- Zr3NbO8 (space group P-43m, No. 215): PBEsol E_f -3.21 eV/atom
- La2Se3 (space group P21/m): PBEsol E_f -1.96 eV/atom; vs expt.: La2Se3 (I-43d): formation enthalpy -933.5 kJ/mol
- TaAsO5 (space group P4/n, No. 85): PBEsol E_f -2.06 eV/atom
- Ti3Ir2AuGa2Al (space group Amm2, No. 38): r2SCAN E_f -0.75 eV/atom
- AgZn2GaTe4 (space group I-42m, No. 121): PET-OMat-S (machine-learned potential) E_f -0.38 eV/atom
- KLi3AgNBr2 (space group R3m): r2SCAN E_f -0.93 eV/atom
- TiNbMo2O6 (space group R3, No. 146): SOGGA (remark: doubtful: it includes the strain energy of another functional's geometry) E_f -2.10 eV/atom
- wurtzite-derived Mg2PN3: PBEsol E_f -1.04 eV/atom
- BaCa2As2 (space group P-3m1, No. 164): PBEsol E_f -1.18 eV/atom
- MgV3N (space group Pm-3m): SevenNet-0 (machine-learned potential) E_f -0.52 eV/atom
- TaNb2VC4 (space group P3m1, No. 156): PBEsol E_f -0.13 eV/atom
- TiHf2S4Se2 (space group P-3m1): vdW-DF3-opt1 E_f -1.51 eV/atom
- SrCaPt3Zn (space group R3m): r2SCAN+SOC E_f -0.88 eV/atom
- Nb6SnBi (space group Pm-3): PBEsol E_f -0.13 eV/atom
- Hf2MoRu (space group P4/mmm, No. 123): PET-OMAD-S (machine-learned potential) E_f -0.35 eV/atom
- ordered ZnSe0.5Te0.5 (space group Pmn21, No. 31): PET-OMAD-S (machine-learned potential) E_f -0.52 eV/atom